DFT results

| Formula | Symmetry | Case | Theory | Remark | Result |
|---|---|---|---|---|---|
| Zn-substituted GaAlAs2 (P-4m2, 6.25% of Al atoms replaced, dopant density 6.8×10²⁰ cm⁻³) | - | ordered alloy phase, periodic dopants in the neutral charge state, undoped r2SCAN lattice vectors, spin-orbit effects omitted | r2SCAN meta-GGA | not checked against measurements | Γ-valley energy relative to the conduction band minimum in the undoped host 0.074 eV; change in Γ-valley energy upon doping, measured from the conduction band edge -0.005 eV; Γ→M conduction valley energy at fraction 0.94 relative to the conduction band edge (undoped host) 0.304 eV; doping-induced change in the separation from the CB minimum of the conduction valley at 0.94 along Γ→M 0.022 eV |
| amorphous In-Ga-Zn oxide (In:Ga:Zn = 2:1:1) | - | O atom (of a hydroxyl; neighbours Zn at 2.00 Å (which has 4 O), In at 2.26 Å (5 O), In at 2.40 Å (5 O); H at 0.983 Å; 0.98 Å from the defect) at interstitial H (charge +1; as a hydroxyl; nearest metals Zn at 2.6 Å, In at 2.7 Å, In at 3.0 Å, In at 3.0 Å and In at 3.0 Å) | r2SCAN with half a core hole | such values missed their lab check; a learned potential made the glass; includes a lasting rearrangement of the glass | defect-induced shift of the same atom's O K-edge onset 1.96 eV; defect-induced shift of the same atom's O K-edge absorption centroid 1.62 eV |
| h-BN | P63/mmc | O on N's site next to a vacancy of B, at the measured lattice, charge 0, spin 1, about C2v symmetry, nucleus: N with 3 B at 1.44 to 1.45 Å, 2.37 Å from the atom with the most spin, mean of 2 alike | PBEsol on HSE06 geometries | - | ¹⁴N Fermi contact hyperfine constant 6.14 MHz; axial part b of the ¹⁴N hyperfine interaction (A∥ = a_iso + 2b) 1.63 MHz; ¹⁴N NQCC -0.14 MHz; ∫(ρ↑ − ρ↓) dV over the atom's Voronoi cell 0.050 electrons |
| amorphous phase of In-Ga-Zn-O with 1:1:2 cation stoichiometry | - | O atom (bonded to 2 In, 1 Ga and 2 Zn; 3.29 Å from the defect) at an O vacancy with one H 3.1 Å away (charge -1; as H on metal; the missing O was bonded to 2 Ga and 1 Zn; the metals nearest to the vacant site are In at 1.8 Å, Zn at 2.1 Å, Ga at 2.7 Å, In at 3.0 Å and Ga at 3.1 Å) | r2SCAN meta-GGA | not checked against measurements; a learned potential made the glass; it may ionize in a larger cell; metals trap two of the electrons, and in HSE06 such forms are almost never as stable as charge +1; without the cell's charged background, about 0.2 eV higher per unit of positive charge; with the core hole its sign may differ | O 1s binding energy shift without final-state effects, relative to the O average in the defect-free film -0.59 eV; initial-state contribution to the O 1s binding energy shift, referenced to the same atom with no defect present -0.58 eV |
| tetragonal SrTiO3 | No. 140 | tungsten-on-titanium substitution, total magnetic moment 0 μB for q = +2 and 1 μB for q = +1 | r2SCAN meta-GGA | one charge would lose its carrier to a band; depends on the cell's size; may include a distortion of the host itself; such values missed their lab check | FWHM at 0 K of the luminescence from hole capture by a centre of charge +1 0.40 eV |
| a bilayer of SnSSe (S-Sn-Se from the bottom) on PtSe2 in AbC BcA stacking | - | sites lettered from the bottom, anions in capitals, strained to a common lattice | HSE06-D3(BJ) on r2SCAN+rVV10 geometries | not checked against measurements | electrostatic potential of the top vacuum region relative to the bottom one 304.1 mV |
| reaction Hf(HN(CH3)2)(N(CH3)2)3N* → Hf(N(CH3)2)3N* + HN(CH3)2* on Hf/N-terminated HfN(100) | - | - | rev-vdW-DF2 | this method missed its lab check; only an estimate, as no saddle converged | activation energy (E_a) relative to the adsorbed reactant state 0.97 eV |
| θ-Al2O3 | No. 12 | magnesium–magnesium defect pair (Mg_Al–Mg_Al), charge 0, spin 1, on the Al site with 6 O at a mean 1.93 Å and the Al site with 6 O at a mean 1.93 Å, about Ci symmetry, nucleus: O with 2 Al at 1.75 to 1.92 Å and 2 Mg at 2.01 to 2.06 Å, 2.83 Å from the atom with the most spin, mean of 2 alike | r2SCAN on HSE06 geometries | - | ¹⁷O NQCC -1.83 MHz; ∫(ρ↑ − ρ↓) dV over the atom's Voronoi cell 0.045 electrons |
| the second transition state in the aqueous cleavage of the Si-Ge bond of Si(GeH3)(OH)2-GeH3 (a cluster model of SiGe) by F⁻ | - | 4 further explicit waters, etchant at 1 mol/L, associative path; at this point: Si-Ge breaks | ωB97M-V/SMD//B3LYP-D4 | - | Wiberg bond order (WBO) of the silicon–germanium bond to the leaving group 0.32; intrinsic atomic orbital partial charge on the central silicon atom 1.49 e; IAO charge q(Ge) of the leaving atom -0.29 e |
| Ni(CH2CHCH2)2* dissociation to Ni(CH2CHCH2)(CH2CCH2)* + H* on the (111) face of Si-terminated NiSi2 carrying 5.2 CH3 per nm² | - | simulation cell of 1.15 nm² in the surface plane | harmonic transition-state theory on optB88-vdW//rev-vdW-DF2 | the same calculation in rev-vdW-DF2 missed its lab check on clean surfaces' barriers; the surface itself rearranges; may be too fast, as any rise to the separated fragments isn't counted | log10 of the forward rate coefficient in s⁻¹ at 200 °C -3.4; log10 of the forward rate coefficient in s⁻¹ at 300 °C -0.6; log10 of the forward rate coefficient in s⁻¹ at 400 °C 1.5; log10 of the unblocked reaction probability per gas-surface encounter at 300 °C (no blocking by the layer) -5.1 |
| intermediate of the gas-phase ligand exchange Ti(CH3CH(CH3)O)4 + BH3 → TiH(CH3CH(CH3)O)3 + BH2OCH(CH3)2 | - | singlet state, old and new bonds both present | PBE0-D3(BJ)//ωB97X-D3(BJ) | not checked against measurements | enthalpy minus the summed enthalpies of the isolated reactants, all at 298 K -127.0 kJ mol⁻¹ |
| (-111) surface of monoclinic HfO2, originally clean, then F-substituted (O replaced by 2 F, 10.7 per nm²) | - | recoil ejection of HfF2 from the surface, HfF2 recoiling as a unit along the outward normal, bound to the surface by 4 Hf–F bonds, its Hf initially 1.63 Å below the uppermost atom, 1.31 nm² supercell at 0 K | PBEsol on r2SCAN geometries | not checked against measurements | ΔE for removal of neutral HfF2 to infinity (all atoms frozen) 14.88 eV |
| the aqueous cleavage of the Ge-O bond of Ge(OH)-OGeOH (a cluster model of GeO) by H2O2 (keeping its O-O bond) | - | 3 further explicit waters, etchant at 1 mol/L, associative path | LC-ωPBE-D3(BJ)/SMD//B3LYP-D4 | this method missed its lab check; the change with temperature is unreliable | log10 of the Eyring rate constant per bond (s⁻¹) at 80 °C and 1 M etchant 6.7 |
| amorphous In-Ga-O with In:Ga = 1:2 | - | O atom (bonded to 1 In and 3 Ga at 1.88 to 2.53 Å), quenched sample no. 8, free of defects | LAK on r2SCAN geometries | such values missed their lab check; a learned potential made the glass | ¹⁷O quadrupolar coupling constant C_Q 3.27 MHz |
| Zn/W co-doped tetragonal Hf0.5Zr0.5O2 (P42/nmc) with 6.25% Zn and 6.25% W on the cation sites | - | zero pressure, one Hf14Zr14Zn2W2O64 SQS | DFT-LDA | the same calculation in r2SCAN+rVV10 missed its lab check | energy relative to the polar orthorhombic Pca2_1 phase 23.4 meV per formula unit |
| pristine (111) facet of Ni | - | ordered monolayer of the thiol C6HF5S (R-SH → RS* + ½ H2, R = pentafluorophenyl), grafting density 2.75 molecules/nm², 1 per simulation cell | rev-vdW-DF2 | this kind of calculation missed its lab check; a lower structure may have been missed | z_max(molecules) − z_max(uncoated surface), excluding H atoms 5.5 angstrom |
| a single Cl adatom on bare θ-TaN(0001), ending in Ta | - | - | rev-vdW-DF2 | the same calculation in r2SCAN+rVV10 missed its lab check on barriers | ΔE_hop, easy direction 0.420 eV |
| clean (100) surface of germanium with p(2×2) ordering of buckled dimers | - | C atom (bonded to H and 2 C; one of 4 alike) of intact adsorbed benzotriazole, coverage 0.78 × 10¹⁴ cm⁻² | PBEsol ΔSCF on r2SCAN+rVV10 geometries | not checked against measurements; less sure, as electrons probably drifted into a level that the hole pulls down | core-level C 1s binding-energy shift (relative to C bonded to H and 2 C in gaseous benzotriazole, a mean over 4 such atoms) -0.28 eV |
| reaction HfCp2Cl2* + SiCl3* → HfCp2Cl* + SiCl4* on Si-terminated HfSi(210) (axes b < c < a) | - | - | r2SCAN+rVV10//rev-vdW-DF2 | the same calculation in rev-vdW-DF2 missed its lab check; only an estimate, as no saddle converged; further bonds break past the saddle; the top lies below the separated reactants or products | transition-state energy relative to the separately adsorbed reactants 1.57 eV |
| atomic Si on Si-precovered Mo(321) (5.4 Si/nm²) | - | simulation cell of 1.11 nm² in the surface plane | optB88-vdW//rev-vdW-DF2 | the same calculation in rev-vdW-DF2 missed its lab check on clean surfaces | formation energy w.r.t. SiH4(g) + H2(g) -0.59 eV; change in adsorption energy relative to the clean surface (positive = weaker binding) 1.05 eV |
| one Pb atom on a free-standing 1H-MoTe2 monolayer with a top-bottom Te vacancy pair at the closest possible separation | - | - | rev-vdW-DF2 on r2SCAN+rVV10 geometries | the same calculation in r2SCAN+rVV10 missed its lab check | E_sheet + E_free atom − E_sheet+atom at the most stable site 3.10 eV; saddle-point energy for permeation relative to the free atom -1.87 eV; lowest-energy-site energy with respect to an adatom on the pristine monolayer -1.96 eV; E_TS for penetration vs. adatom on the pristine sheet -0.72 eV |
| F at the Σ27 (115) symmetric tilt grain boundary (tilt axis [1-10]) in fcc Cu | - | areal solute density 1/1.00 nm⁻² | GGA-PBEsol | only its sign in r2SCAN was checked against measurements | Rice-Wang change in work of separation per solute atom, solute left in its as-cleaved position (negative if embrittling) -1.76 eV |
| cubic GaP | - | zinc–hydrogen defect pair (Zn_Ga–H_i), charge -1, spin 1/2, about Cs symmetry, nucleus: Zn with 4 P at 2.33 to 2.42 Å and 1 H at 2.44 Å, part of the defect, 3.89 Å from the atom with the most spin | r2SCAN on HSE06 geometries | this charge is never the stable one | zinc-67 nuclear quadrupole coupling constant (NQCC) 12.1 MHz; ∫(ρ↑ − ρ↓) dV over the atom's Voronoi cell 0.034 electrons |
| ZB InP | - | indium on the phosphorus site, total magnetic moment 0 μB for q = +4 and 1 μB for q = +3 | HSE06 hybrid DFT | one charge is never the lowest (negative U) | E(+4/+3) - E_VBM 0.34 eV; E_CBM - E(+4/+3) 1.01 eV |
| nitrogen-doped polar orthorhombic ZrO2 (space group Pca2_1), N on 3.12% of anion sites, compensating V_O on 1.56% of O sites | - | (001) thin film, ε_biaxial = +2%, Zr32O61N2 supercell, coherent switching by interchange of the polar and spacer layers | HSE06 on r2SCAN+rVV10 geometries | not checked against measurements; the path passes a structure below both polar states | barrier height for polarization switching 20.2 meV per formula unit |
| amorphous In-Zn oxide (In:Zn = 5:1) | - | O atom (bonded to 2 In and 1 Zn; 2.66 Å from the defect) at interstitial H (charge -1; as H on metal; nearest metals In at 1.8 Å, In at 1.9 Å, Zn at 2.2 Å, Zn at 3.5 Å and In at 3.5 Å) | LAK on r2SCAN geometries | such values missed their lab check; a learned potential made the glass; usually not the lowest form at this charge | ¹⁷O quadrupolar coupling constant C_Q 2.52 MHz |
| (101) surface of α-cristobalite SiO2 with 4.9 Q³ silanols per nm² | - | reaction O-Al(OMe)2* + H2O → O-Al(OH)(OMe)* + MeOH (co-reactant's ligand exchange; following O-H* + Al(OMe)3 → O-Al(OMe)2* + MeOH; the grafted Al is bonded to one O and one OH of the surface), periodic cell with a 1.63 nm² cross section | HSE06-D3(BJ)//r2SCAN+rVV10 | r2SCAN+rVV10 missed its lab check on barriers; the path ends above the lowest product, and the step's own rise may be far lower | overall activation energy (maximum energy increase from any state to any later state, including desorption) 2.03 eV |
| InAs (F-43m) at a substitutional Hg doping level of 2.8×10²⁰ cm⁻³ (In-site dopant fraction x = 1.56%) | - | periodic dopant array, charge state q = 0, cell fixed to the undoped r2SCAN+rVV10 lattice, no SOC | LAK on r2SCAN geometries | the same calculation in HSE06 missed its lab check | increase in the optical gap ΔE_g,opt (undoped host, rigid bands, equal hole density) 0.239 eV; optical mass m_opt of the pristine host in the rigid-band approximation (RBA) at equivalent hole doping 0.482 mₑ; unscreened plasma energy E_p for an equal density of holes in the frozen band structure of the undoped crystal 0.891 eV |
| cubic Ga3AlP4 | No. 215 | titanium-on-gallium substitution, ordered phase of the alloy, optimal growth conditions for incorporation, chemical potentials of -1.6 eV (Ti) and 0 eV (Ga) relative to their elemental references | r2SCAN with HSE06 band edges | the defect may not keep this charge in a larger cell; not checked against measurements | defect formation energy at the valence band maximum (q = -2) 6.67 eV |
| Ti(C6H6)2 on Si-terminated C54 TiSi2(111) with 5.5 preadsorbed I atoms per nm² | - | simulation cell of 1.82 nm² in the surface plane | rev-vdW-DF2 | - | largest Ti-C bond length inside the adsorbate 2.48 angstrom; longest C–C bond in the adsorbed species 1.43 angstrom |
| SiO2/Si(001) stack under +1.5% biaxial strain (tensile) | - | Si atom (bonded to 2 O at 1.63 to 1.66 Å and 2 Si at 2.37 to 2.43 Å; 3.8 Å from the defect's centre; 2.1 Å into the Si from the interface) at a Si vacancy (charge 0; 2.1 Å into the Si from the interface) in a stack | r2SCAN ΔSCF on HSE06 geometries | atoms' shifts narrowly missed their lab check; one small model of the interface; atoms move off their sites; the frozen core made Si's shifts 12% too large in test molecules | Si 2p BE shift (zero at the mean line inside defect-free Si) 1.66 eV |
| a free-standing (001) film of 6 cation layers cut from polar orthorhombic (Pca21) ZrO2 | - | polar axis c, 1×2 cell, with 2 × (OH⁻ added on the positive face and H⁺ added on the negative face), doped with 2 Sc for Zr and 1 O vacancy per 53 Å² cell, dopants in the outermost cation layer at the polarization's positive face | LDA on r2SCAN+rVV10 geometries | the same calculation in r2SCAN+rVV10 missed its lab check; includes a lasting rearrangement of the host; the doped film is only metastable with the dopants in the middle; includes a lasting rearrangement of the host with the dopants in the middle; includes a rearrangement of a face with the dopants in the middle | Sc segregation energy relative to the central layer of the film, negative for favorable segregation -0.221 eV per Sc |